Computed values

tetragonal ZrAu2Al2 (space group P4/nmm, tetragonal); DFT-r2SCAN; mean imaginary dielectric constant ε₂ due to interband transitions at wavelengths of 800 to 2500 nm: 29
hexagonal MnFe3 (space group P6_3/mmc, hexagonal); DFT-r2SCAN; mean imaginary dielectric constant ε₂ due to interband transitions at wavelengths of 800 to 2500 nm: 45
tetragonal Tc2Al (space group I4/mmm, tetragonal); DFT-r2SCAN; mean imaginary dielectric constant ε₂ due to interband transitions at wavelengths of 800 to 2500 nm: 12
orthorhombic Sc3Cu4Ge4 (space group Immm, orthorhombic); DFT-r2SCAN; mean imaginary dielectric constant ε₂ due to interband transitions at wavelengths of 800 to 2500 nm: 21
orthorhombic PdCu5Au6 (space group Immm, orthorhombic); DFT-r2SCAN; mean imaginary dielectric constant ε₂ due to interband transitions at wavelengths of 800 to 2500 nm: 15
monoclinic LaMgInBi3 (space group P2_1/m, monoclinic); r²SCAN+rVV10; mean imaginary dielectric constant ε₂ due to interband transitions at wavelengths of 800 to 2500 nm: 16
SrRu2GeP (space group I4mm); DFT-r2SCAN; mean imaginary dielectric constant ε₂ due to interband transitions at wavelengths of 800 to 2500 nm: 12
tetragonal Pd8P (space group I4/mmm, tetragonal); DFT-r2SCAN; mean imaginary dielectric constant ε₂ due to interband transitions at wavelengths of 800 to 2500 nm: 65